Simulation summary

Co1 Mn3 Si4 [R3, no. 146], (10-11) facet
functional: r²SCAN
specific surface energy: 1.81 J m-2

Co1 La2 Ni1 O6 [P21/c, no. 14]
functional: r2SCAN+U
atomic volume: 11.5 Å³ per atom

Mg1 N2 Zr1 [I41/amd, no. 141]
functional: HSE06
calculated minimum direct band gap: 1.60 eV

Cu2 Pu3 Si3 [Cmcm, no. 63]
functional: r²SCAN
ρ_calc: 10.29 g/cm^3
signed distance to the hull of all other phases (positive above): 23 meV per atom
energy of cohesion: 4.46 eV per atom
N(E_F): 0.76 per eV per atom